formula; symmetry; system; method; average DOS within approximately ±0.2 eV of the Fermi level [states/eV per atom]
La₃GeS₂(010) surface; Immm, #71; 8.9 Å film; DFT (r2SCAN); 0.361
MoPt2Si2Ge; Pmc21; (010) surface, 9.3 Å film; DFT (r2SCAN); 0.479